Calculated properties

PBEsol on r²SCAN+rVV10 geometries predicts that (111)-oriented polar orthorhombic ZrO₂ (space group Pca2_1) between short-circuited (0001)-oriented ruthenium electrodes (6 cation planes thick, hcp Ru strained to fit the film, abrupt single-domain model, polarization counted from cubic fluorite, with 1/2 O added for each outermost cation at its top interface, at the top electrode) (remark: the same calculation in r2SCAN+rVV10 missed its lab check; includes any change in the interface's bonding) has an n-type SBH difference between polarization states (away from minus toward the electrode) of -0.10 eV.
PBEsol on r²SCAN+rVV10 geometries predicts that (001)-oriented polar orthorhombic ZrO₂ (space group Pca2_1) between short-circuited titanium-terminated TiN(111) electrodes (8 cation planes thick, rock-salt TiN strained to fit the film, abrupt single-domain model, polarization counted from cubic fluorite, with 1/2 O removed and 1/2 F added for each outermost cation at its top interface, at the top electrode) (remark: the same calculation in r2SCAN+rVV10 missed its lab check; a band edge is near the Fermi level in r2SCAN+rVV10, so carriers may spill into the film; electrons in the film probably pin an interface's barrier; includes any change in the interface's bonding) has an n-type SBH difference between polarization states (away from minus toward the electrode) of 0.04 eV.
r²SCAN+rVV10 gives a shorted capacitor of polar (Pca21) Hf0.5Zr0.5O2 (001) between Ti-ended TiN(111) electrodes (8 cation planes thick, ordered alloy, rock-salt TiN strained to fit the film, abrupt single-domain model, polarization counted from cubic fluorite, with 1/2 O removed and 1/2 F added for each outermost cation at its top interface, at the top electrode) (remark: this method missed its lab check; includes any change in the interface's bonding) an n-type SBH difference between polarization states (away from minus toward the electrode) of 0.15 eV and an eff. screening length of 0.013 Å.
RPBE on r²SCAN+rVV10 geometries predicts that the short-circuited Ni/o-Hf₀.₅Zr₀.₅O₂/Ni heterostructure (polar Pca2_1 phase, all layers (001)-oriented) (idealized single-domain stack with sharp interfaces, ordered alloy film of 10 cation planes, its in-plane lattice imposed on cubic close-packed Ni, polarization taken as the change from cubic fluorite) (remark: the same calculation in r2SCAN+rVV10 missed its lab check; includes any change in the interface's bonding) has an n-type SBH difference between polarization states (away from minus toward the electrode) of -0.47 eV.
LDA on r²SCAN+rVV10 geometries gives the short-circuited Ir/o-Hf₀.₅Zr₀.₅O₂/Ir heterostructure (polar Pca2_1 phase, all layers (111)-oriented) (6 cation planes thick, ordered alloy, fcc Ir strained to fit the film, abrupt single-domain model, polarization counted from cubic fluorite, with 1/2 F added for each outermost cation at its top interface, at the bottom electrode) (remark: the same calculation in r2SCAN+rVV10 missed its lab check; includes any change in the interface's bonding) an n-type SBH difference between polarization states (away from minus toward the electrode) of -0.11 eV.
TASK on r²SCAN+rVV10 geometries predicts that a shorted capacitor of wurtzite Al0.67Sc0.33N (0001) on Pt(111) and under W-ended WN(0001) (8 cation planes thick, ordered alloy with zigzag chains of the rarer cation, fcc Pt and NiAs-type WN strained to fit the film, abrupt single-domain model, at the bottom electrode) (remark: the same calculation in r2SCAN+rVV10 missed its lab check; includes any change in the interface's bonding) has an n-type SBH difference between polarization states (away from minus toward the electrode) of -0.43 eV.
PBEsol with a finer k-mesh on r²SCAN+rVV10 geometries gives (001)-oriented polar orthorhombic Hf₀.₅Zr₀.₅O₂ (space group Pca2_1) between short-circuited (110)-oriented tungsten electrodes (8 cation planes thick, ordered alloy, bcc W strained to fit the film, abrupt single-domain model, polarization counted from cubic fluorite, with 1 O added for each outermost cation at its top interface, at the bottom electrode) (remark: the same calculation in r2SCAN+rVV10 missed its lab check; includes any change in the interface's bonding) an n-type SBH difference between polarization states (away from minus toward the electrode) of -0.50 eV.
PBEsol with a finer k-mesh on r²SCAN+rVV10 geometries gives ferroelectric orthorhombic (Pca2_1) Hf₀.₅Zr₀.₅O₂(001) sandwiched between CoSi₂(110) electrodes under short-circuit conditions (8 cation layers thick, ordered alloy, fluorite-type CoSi₂ strained to match the film, abrupt interfaces, single domain, polarization referenced to cubic fluorite) (remark: the same calculation in r2SCAN+rVV10 missed its lab check; includes any change in the interface's bonding) an n-type SBH difference between polarization states (away from minus toward the electrode) of -0.41 eV.
RPBE on r²SCAN+rVV10 geometries gives a short-circuited CoAl(110)/wurtzite ZnO(0001)/CoAl(110) capacitor (8 cation planes thick, CsCl-type CoAl strained to fit the film, single domain) (remark: the same calculation in r2SCAN+rVV10 missed its lab check; an interface reacted; carriers spilled into the film in r2SCAN+rVV10, so barriers and fields reflect a pinned band edge, not the interface; includes any change in the interface's bonding) an n-type SBH difference between polarization states (away from minus toward the electrode) of -1.08 eV.
PBEsol on r²SCAN+rVV10 geometries predicts that the short-circuited Pt/o-Hf₀.₅Zr₀.₅O₂/Pt heterostructure (polar Pca2_1 phase, all layers (111)-oriented) (6 cation planes thick, ordered alloy, fcc Pt strained to fit the film, abrupt single-domain model, polarization counted from cubic fluorite, with Al in place of all the outermost cations and 1/2 O removed for each outermost cation at its top interface, at the bottom electrode) (remark: the same calculation in r2SCAN+rVV10 missed its lab check; an electrode reconstructed; includes any change in the interface's bonding) has an n-type SBH difference between polarization states (away from minus toward the electrode) of 0.10 eV.
LDA on r²SCAN+rVV10 geometries gives a shorted capacitor of wurtzite AlN (0001) between Nb(111) electrodes (8 cation planes thick, bcc Nb strained to fit the film, abrupt single-domain model) (remark: the same calculation in r2SCAN+rVV10 missed its lab check; an electrode reconstructed; includes any change in the interface's bonding) an n-type SBH difference between polarization states (away from minus toward the electrode) of -0.17 eV.
PBEsol with a finer k-mesh on r²SCAN+rVV10 geometries predicts that (001)-oriented polar orthorhombic Hf₀.₅Zr₀.₅O₂ (space group Pca2_1) between short-circuited (110)-oriented molybdenum electrodes (8 cation planes thick, ordered alloy, bcc Mo strained to fit the film, abrupt single-domain model, polarization counted from cubic fluorite, with 1/6 O removed for each outermost cation at its top interface, at the top electrode) (remark: the same calculation in r2SCAN+rVV10 missed its lab check; includes any change in the interface's bonding) has an n-type SBH difference between polarization states (away from minus toward the electrode) of -0.02 eV.
TASK on r²SCAN+rVV10 geometries predicts that (001)-oriented polar orthorhombic HfO₂ (space group Pca2_1) between short-circuited (111)-oriented silver electrodes (sharp-interface monodomain model, 8 cation planes, fcc Ag strained to the film's in-plane cell, cubic fluorite reference for P) (remark: the same calculation in r2SCAN+rVV10 missed its lab check; includes any change in the interface's bonding) has an n-type SBH difference between polarization states (away from minus toward the electrode) of 0.05 eV.
PBEsol with a finer k-mesh on r²SCAN+rVV10 geometries predicts that the short-circuited Ta/o-Hf₀.₅Zr₀.₅O₂/Ta heterostructure (polar Pca2_1 phase, all layers (001)-oriented) (8 cation layers, ordered cation arrangement, mismatch taken up by straining the bcc Ta, abrupt interfaces, no domain walls, P = 0 taken at cubic fluorite) (remark: the same calculation in r2SCAN+rVV10 missed its lab check; includes any change in the interface's bonding) has an n-type SBH difference between polarization states (away from minus toward the electrode) of 0.25 eV.
TASK on r²SCAN+rVV10 geometries gives (001)-oriented polar orthorhombic Hf₀.₅Zr₀.₅O₂ (space group Pca2_1) between short-circuited tantalum-terminated TaN(111) electrodes (8 cation planes thick, ordered alloy, rock-salt TaN strained to fit the film, abrupt single-domain model, polarization counted from cubic fluorite, with 1/2 O removed for each outermost cation at its top interface, at the top electrode) (remark: the same calculation in r2SCAN+rVV10 missed its lab check; an electrode reconstructed; includes any change in the interface's bonding) an n-type SBH difference between polarization states (away from minus toward the electrode) of 0.86 eV.
PBEsol on r²SCAN+rVV10 geometries gives (001)-oriented polar orthorhombic HfO₂ (space group Pca2_1) between short-circuited (111)-oriented iridium electrodes (sharp-interface monodomain model, 8 cation planes, fcc Ir strained to the film's in-plane cell, cubic fluorite reference for P) (remark: the same calculation in r2SCAN+rVV10 missed its lab check; the electrode is strained by up to 6.4%; includes any change in the interface's bonding) an n-type SBH difference between polarization states (away from minus toward the electrode) of -0.29 eV.
RPBE on r²SCAN+rVV10 geometries predicts that a shorted capacitor of wurtzite Al0.67Sc0.33N (0001) between Pt(111) electrodes (8 cation planes thick, ordered alloy with zigzag chains of the rarer cation, fcc Pt strained to fit the film, single domain, with 1/3 O added for each outermost cation at its top interface, at the top electrode) (remark: the same calculation in r2SCAN+rVV10 missed its lab check; an interface reacted; includes any change in the interface's bonding) has an n-type SBH difference between polarization states (away from minus toward the electrode) of 0.55 eV.
LDA on r²SCAN+rVV10 geometries gives the short-circuited CoSi₂/o-ZrO₂/CoSi₂ heterostructure (polar Pca2_1 phase, Co-terminated electrodes, all layers (001)-oriented) (single-domain film of 8 cation layers, abrupt interfaces, fluorite CoSi₂ coherently strained to the film, cubic fluorite as the polarization reference) (remark: the same calculation in r2SCAN+rVV10 missed its lab check; includes any change in the interface's bonding) an n-type SBH difference between polarization states (away from minus toward the electrode) of -1.41 eV.
r²SCAN+rVV10 predicts that (001)-oriented polar orthorhombic ZrO₂ (space group Pca2_1) between short-circuited (111)-oriented copper electrodes (sharp-interface monodomain model, 8 cation planes, fcc Cu strained to the film's in-plane cell, cubic fluorite reference for P) (remark: this method missed its lab check; includes any change in the interface's bonding) has an n-type SBH difference between polarization states (away from minus toward the electrode) of -0.72 eV and an eff. screening length of -0.050 Å.
RPBE on r²SCAN+rVV10 geometries gives a short-circuited MoSi₂(110)/wurtzite Al₀.₈₆B₀.₁₄N(0001)/MoSi₂(110) capacitor (8 cation planes thick, ordered alloy with zigzag chains of the rarer cation, tetragonal MoSi2 strained to fit the film, abrupt single-domain model) (remark: the same calculation in r2SCAN+rVV10 missed its lab check; an electrode reconstructed; includes any change in the interface's bonding) an n-type SBH difference between polarization states (away from minus toward the electrode) of 0.33 eV.
PBEsol with a finer k-mesh on r²SCAN+rVV10 geometries predicts that the short-circuited Rh/o-Hf₀.₅Zr₀.₅O₂/Rh heterostructure (polar Pca2_1 phase, all layers (111)-oriented) (6 cation planes thick, ordered alloy, fcc Rh strained to fit the film, abrupt single-domain model, polarization counted from cubic fluorite, with 1 O removed for each outermost cation at its top interface, at the bottom electrode) (remark: the same calculation in r2SCAN+rVV10 missed its lab check; includes any change in the interface's bonding) has an n-type SBH difference between polarization states (away from minus toward the electrode) of -0.17 eV.
r²SCAN+rVV10 predicts that t-PbZr₀.₅Ti₀.₅O₃(001) (space group P4mm) between Ir-terminated IrAl(001) electrodes in short circuit (17 cation planes thick, ending in PbO, ordered alloy, CsCl-type IrAl strained to fit the film, abrupt single-domain model) (remark: this method missed its lab check; the electrode is strained by up to 5.7%; includes any change in the interface's bonding) has an n-type SBH difference between polarization states (away from minus toward the electrode) of -0.18 eV and an eff. screening length of -0.009 Å.
r²SCAN+rVV10 predicts that a wurtzite AlN(0001) capacitor with short-circuited Pt(111) electrodes (8 cation planes thick, fcc Pt strained to fit the film, abrupt single-domain model, with 1/3 N added for each outermost cation at its top interface, at the bottom electrode) (remark: this method missed its lab check; an electrode reconstructed; includes any change in the interface's bonding) has an n-type SBH difference between polarization states (away from minus toward the electrode) of -0.04 eV and an eff. screening length of -0.001 Å.
PBEsol with a finer k-mesh on r²SCAN+rVV10 geometries gives the short-circuited ZrN(111)/wz-ZnO(0001)/ZrN(111) heterostructure with each electrode terminated by its N plane (single-domain slab with 8 cation planes, ZrN in the NaCl structure strained to fit it, atomically abrupt interfaces) (remark: the same calculation in r2SCAN+rVV10 missed its lab check; carriers spilled into the film in r2SCAN+rVV10, so barriers and fields reflect a pinned band edge, not the interface; includes any change in the interface's bonding) an n-type SBH difference between polarization states (away from minus toward the electrode) of 1.13 eV.
RPBE on r²SCAN+rVV10 geometries gives a capacitor stack at 0 V (film: wurtzite Al₀.₈₆Sc₀.₁₄N (0001), both electrodes: N-terminated WN (0001)) (8 cation monolayers, alloy ordered with zigzag chains of the minor cation, misfit taken up by straining the NiAs-type WN, atomically abrupt interfaces, no domain walls) (remark: the same calculation in r2SCAN+rVV10 missed its lab check; an electrode reconstructed; includes any change in the interface's bonding) an n-type SBH difference between polarization states (away from minus toward the electrode) of -0.28 eV.
r²SCAN+rVV10 predicts that a shorted capacitor of wurtzite Al0.86Sc0.14N (0001) between N-ended VN(111) electrodes (8 cation planes thick, ordered alloy with zigzag chains of the rarer cation, rock-salt VN strained to fit the film, abrupt single-domain model) (remark: this method missed its lab check; an electrode reconstructed; includes any change in the interface's bonding) has an n-type SBH difference between polarization states (away from minus toward the electrode) of -0.18 eV and an eff. screening length of -0.006 Å.
r²SCAN+rVV10 predicts that (001)-oriented polar orthorhombic ZrO₂ (space group Pca2_1) between short-circuited (111)-oriented gold electrodes (sharp-interface monodomain model, 8 cation planes, fcc Au strained to the film's in-plane cell, cubic fluorite reference for P) (remark: this method missed its lab check; an electrode reconstructed; includes any change in the interface's bonding) has an n-type SBH difference between polarization states (away from minus toward the electrode) of -0.20 eV and an eff. screening length of -0.015 Å.
spin-polarized r²SCAN+rVV10 on geometries relaxed without spin predicts that a shorted capacitor of wurtzite ZnO (0001) between O-ended IrO2(101) electrodes (8 cation planes thick, rutile IrO2 strained to fit the film, abrupt single-domain model) (remark: the same calculation in r2SCAN+rVV10 missed its lab check; sensitive to spin; a band edge is near the Fermi level in r2SCAN+rVV10, so carriers may spill into the film; includes any change in the interface's bonding) has an n-type SBH difference between polarization states (away from minus toward the electrode) of 0.87 eV.
RPBE on r²SCAN+rVV10 geometries gives a shorted capacitor of polar (Pca21) ZrO2 (001) between W(110) electrodes (8 cation planes thick, bcc W strained to fit the film, abrupt single-domain model, polarization counted from cubic fluorite, with 1/2 O removed for each outermost cation at its top interface, at the bottom electrode) (remark: the same calculation in r2SCAN+rVV10 missed its lab check; includes any change in the interface's bonding) an n-type SBH difference between polarization states (away from minus toward the electrode) of -0.35 eV.
RPBE on r²SCAN+rVV10 geometries gives a shorted capacitor of tetragonal (P4mm) PbTiO3 (001) between Pt(001) electrodes (17 cation planes thick, ending in PbO, fcc Pt strained to fit the film, abrupt single-domain model, with Ba in place of all the outermost cations at its top interface, at the bottom electrode) (remark: the same calculation in r2SCAN+rVV10 missed its lab check; carriers spilled into the film in r2SCAN+rVV10, so barriers and fields reflect a pinned band edge, not the interface; includes any change in the interface's bonding) an n-type SBH difference between polarization states (away from minus toward the electrode) of 0.24 eV.
PBEsol with a finer k-mesh on r²SCAN+rVV10 geometries gives (001)-oriented polar orthorhombic ZrO₂ (space group Pca2_1) between short-circuited (110)-oriented molybdenum electrodes (8 cation planes thick, bcc Mo strained to fit the film, abrupt single-domain model, polarization counted from cubic fluorite, with 1/2 F added for each outermost cation at its top interface, at the top electrode) (remark: the same calculation in r2SCAN+rVV10 missed its lab check; includes any change in the interface's bonding) an n-type SBH difference between polarization states (away from minus toward the electrode) of -0.11 eV.
RPBE on r²SCAN+rVV10 geometries predicts that a short-circuited metal-insulator-metal stack of hexagonal wurtzite GaN(0001) with NbO₂-terminated SrNbO₃(001) on both sides (8 cation monolayers thick, cubic perovskite SrNbO₃ strained to fit the film, single domain) (remark: the same calculation in r2SCAN+rVV10 missed its lab check; an interface reacted; sensitive to the k-mesh; includes any change in the interface's bonding) has an n-type SBH difference between polarization states (away from minus toward the electrode) of -0.18 eV.